We ran HSE06 on the Ir_Sn defect in rutile SnO2 (charge +1, spin 1, about D2h symmetry, nucleus: Sn with 6 O at 2.06 to 2.12 Å, 3.73 Å from the atom with the most spin, mean of 4 alike) (remark: the isotropic part lacks core polarization) and found that its smallest-magnitude ¹¹⁹Sn A-tensor principal component is 13.6 MHz, its intermediate-magnitude principal component of the tin-119 hyperfine interaction is 13.8 MHz and its largest-magnitude principal value of the ¹¹⁹Sn hyperfine tensor is 14.9 MHz.

We ran HSE06 on the Ge_Si-Sn_Si associate in low quartz (SiO2) (charge -1, spin 1/2, about C1 symmetry, nucleus: Sn with 4 O at 1.97 to 2.08 Å, part of the defect and with the most spin) (remark: a lower, rearranged state exists; the isotropic part lacks core polarization) and found that its smallest-magnitude ¹¹⁹Sn A-tensor principal component is -12903 MHz, its intermediate-magnitude principal component of the tin-119 hyperfine interaction is -12974 MHz and its largest-magnitude principal value of the ¹¹⁹Sn hyperfine tensor is -13458 MHz.